Simulation summary

Within PBEsol, a neutral K vacancy in K2MnV2O7 (P-421m) (24-atom cell) is found to have a net spin magnetic moment per cell of 8.998 μB and a maximum atom-resolved spin moment of 4.106 μB.

Within AM05, a neutral vacant germanium site (Va_Ge) (site 4 of 5) in ordered Si0.5Ge2.5N4 (Pm, No. 6) (28-site supercell) is found to have a net spin magnetic moment per cell of 3.982 μB and a maximum atom-resolved spin moment of 0.588 μB.

Within PBEsol, a gallium dopant on a zinc site (Ga_Zn) (next to 4 S) in ordered ZnS0.6Se0.4 (I-4m2, No. 119) (site fraction 1/25) (remark: doubtful: the moment doesn't fit the electron count, so bands are partly filled on this k-mesh) is found to have a net spin magnetic moment per cell of 0.750 μB and a maximum atom-resolved spin moment of 0.148 μB.

An indium dopant on a lead site (In_Pb) in tetragonal lead titanate (In doping level: 16.7%) was studied in RPBE+U, where its net spin magnetic moment per cell equals 0.999 μB and its maximum atom-resolved spin moment equals 0.408 μB.

Zn substituting for Al in calcite-type AlBO3 (R-3c) (1 in 8) was studied in r²SCAN+rVV10, where its net spin magnetic moment per cell equals 1 μB and its maximum atom-resolved spin moment equals 0.099 μB.

A carbon dopant on a nitrogen site (C_N) in wurtzite aluminum nitride (P63mc, No. 186) (1-in-18 doping, with +0.75% equibiaxial strain parallel to (0001)) was studied in rSCAN (remark: doubtful), where its net spin magnetic moment per cell equals 1 μB.

Neutral interstitial barium (Ba_i) in cubic barium zirconate (40-site supercell) was studied in LDA (remark: doubtful), where its net spin magnetic moment per cell equals 0.131 μB and its maximum atom-resolved spin moment equals 0.012 μB.

Within PBE, an indium dopant on a tin site (In_Sn) (next to 4 Ge) in Sn2Ge7Si3 (P3m1, No. 156) (In doping level: 25%) (remark: doubtful) is found to have a net spin magnetic moment per cell of 0.343 μB and a maximum atom-resolved spin moment of 0.111 μB.

Within LDA, a neutral vacant aluminum site (Va_Al) (next to 3 As and 1 Sb) in ordered Ga0.25Al0.75As0.5Sb0.25P0.25 (Pm, No. 6) (32-site supercell) (remark: doubtful) is found to have a net spin magnetic moment per cell of 0.000 μB and a maximum atom-resolved spin moment of 0.000 μB.

Within PBEsol, a nickel dopant on a cadmium site (Ni_Cd) in LiPt6Cd (P4/mmm, No. 123) (site fraction 1/4) (remark: doubtful) is found to have a net spin magnetic moment per cell of 0.198 μB and a maximum atom-resolved spin moment of 0.150 μB.

An aluminum dopant on a silicon site (Al_Si) (site 1 of 2) in magnesium metasilicate (Imm2, No. 44) (Al doping level: 16.7%) was studied in B3LYP (remark: doubtful), where its net spin magnetic moment per cell equals 0.500 μB and its maximum atom-resolved spin moment equals 0.085 μB.

Within PBE, a germanium dopant on a phosphorus site (Ge_P) in SD-Li2PNO2 (site fraction 1/6) is found to have a net spin magnetic moment per cell of 1 μB and a maximum atom-resolved spin moment of 0.392 μB.

A neutral vacant germanium site (Va_Ge) in ordered Ge1.5Si1.5N4 (R3, No. 146) (28-site supercell) was studied in PBEsol, where its net spin magnetic moment per cell equals 4 μB and its maximum atom-resolved spin moment equals 0.499 μB.

Within PBE, an antimony dopant on a silicon site (Sb_Si) (site 1 of 2) in ordered Hf0.5Zr0.5SiO4 (I-4m2, No. 119) (site fraction 1/6) (remark: doubtful) is found to have a net spin magnetic moment per cell of 0.375 μB and a maximum atom-resolved spin moment of 0.110 μB.

Within PW91, a neutral Al interstitial in GaAl5N6 (Cm) (36-atom cell) is found to have a net spin magnetic moment per cell of 1 μB and a maximum atom-resolved spin moment of 0.251 μB.

A carbon dopant on a nitrogen site (C_N) (site 2 of 6) in ordered Ga0.5Al0.5N (Cm, No. 8) (site fraction 1/12) was studied in r²SCAN+D3(BJ) (remark: doubtful: the moment doesn't fit the electron count, so bands are partly filled on this k-mesh), where its net spin magnetic moment per cell equals 0.588 μB and its maximum atom-resolved spin moment equals 0.158 μB.

Within LDA, a neutral vacant boron site (Va_B) (site 4 of 5) in Al3B5N8 (Cm, No. 8) (32-site supercell) (remark: doubtful: the moment doesn't fit the electron count, so bands are partly filled on this k-mesh) is found to have a net spin magnetic moment per cell of 1.248 μB and a maximum atom-resolved spin moment of 0.181 μB.

Within r2SCAN, a neutral vacant scandium site (Va_Sc) (site 1 of 2) in ordered ScIn0.5Ga0.5O3 (R3, No. 146) (40-site supercell) is found to have a net spin magnetic moment per cell of 3 μB and a maximum atom-resolved spin moment of 0.664 μB.

Within AM05, a neutral vacant hydrogen site (Va_H) in orthorhombic NaH2N (32-site supercell) is found to have a net spin magnetic moment per cell of 1 μB and a maximum atom-resolved spin moment of 0.231 μB.

A neutral vacant potassium site (Va_K) (next to 2 Br and 4 Cl) in ordered KBr0.5Cl0.5 (P4/mmm, No. 123) (32-site supercell) was studied in r2SCAN (remark: doubtful: the moment doesn't fit the electron count, so bands are partly filled on this k-mesh), where its net spin magnetic moment per cell equals 0.807 μB and its maximum atom-resolved spin moment equals 0.129 μB.

A neutral Sb-on-Ga antisite (site 3 of 4) in Ga4AlSb5 (Cm) (30-atom cell) was studied in r2SCAN (remark: doubtful), where its net spin magnetic moment per cell equals 0.444 μB and its maximum atom-resolved spin moment equals 0.055 μB.

Within PBEsol, neutral hydrogen at an interstitial site (H_i) in rock salt barium selenide (32-site supercell) is found to have a net spin magnetic moment per cell of 1 μB and a maximum atom-resolved spin moment of 0.371 μB.

Co substituting for Li in LiNbO3 (C2/m) (1 in 6) was studied in PBE, where its net spin magnetic moment per cell equals 2 μB and its maximum atom-resolved spin moment equals 2.058 μB.

A nitrogen dopant on an oxygen site (N_O) (next to 1 Hf and 2 Ti) in HfGeZrTiO8 (Pm, No. 6) (N doping level: 6.25%) was studied in LAK, where its net spin magnetic moment per cell equals 1 μB and its maximum atom-resolved spin moment equals 0.586 μB.

A chlorine dopant on an oxygen site (Cl_O) (site 12 of 12) in Sb2WO6 (P-1, No. 2) (site fraction 1/24) was studied in mBJ (remark: doubtful), where its net spin magnetic moment per cell equals 0.111 μB and its maximum atom-resolved spin moment equals 0.040 μB.

Within r2SCAN, a neutral As-on-Ga antisite (site 3 of 5) in In2Ga5As7 (P1) (28-atom cell) (remark: doubtful) is found to have a net spin magnetic moment per cell of 0.072 μB.

Within SCAN, a neutral vacant aluminum site (Va_Al) (site 2 of 2) in Sc3InAl2N6 (C2, No. 5) (36-site supercell) (remark: doubtful: the moment doesn't fit the electron count, so bands are partly filled on this k-mesh) is found to have a net spin magnetic moment per cell of 2.745 μB and a maximum atom-resolved spin moment of 0.309 μB.

Within PBE, a neutral Y vacancy (4-fold site) in LaY2LuO6 (Pm) (30-atom cell) is found to have a net spin magnetic moment per cell of 3 μB and a maximum atom-resolved spin moment of 0.489 μB.

Within r2SCAN, a nitrogen dopant on an oxygen site (N_O) (next to 2 Cd and 4 Mg) in ordered Mg0.5Cd0.25Zn0.25O (P4/mmm, No. 123) (site fraction 1/16) (remark: doubtful: the moment doesn't fit the electron count, so bands are partly filled on this k-mesh) is found to have a net spin magnetic moment per cell of 0.630 μB and a maximum atom-resolved spin moment of 0.265 μB.

Within PBE, a neutral vacant arsenic site (Va_As) in ordered InAs0.25P0.75 (P-43m, No. 215) (32-site supercell) (remark: doubtful) is found to have a net spin magnetic moment per cell of 0.320 μB and a maximum atom-resolved spin moment of 0.013 μB.

Within AM05, boron on a lattice site (B_C) in carbon (Fd-3m, No. 227) (site fraction 1/54) (remark: doubtful) is found to have a net spin magnetic moment per cell of 0.031 μB and a maximum atom-resolved spin moment of 0.002 μB.

A neutral vacant scandium site (Va_Sc) in InScS3 (P63/mmc, No. 194) (30-site supercell) was studied in PBE, where its net spin magnetic moment per cell equals 1.002 μB and its maximum atom-resolved spin moment equals 0.140 μB.